DFT results

compound & case & theory & mean In-O bond length [Å] & mean In-C bond length [Å] & mean In-N bond length [Å] & shortest intermolecular C-H contact [Å] & shortest intermolecular H-H contact [Å] & shortest intermolecular O-H contact [Å] \\
\hline
solid In2(dmae)2(Me)4 & molecular crystal, space group Pna21 & rev-vdW-DF2 & 2.232 & 2.178 & 2.570 & 2.74 & 2.22 & 2.80 \\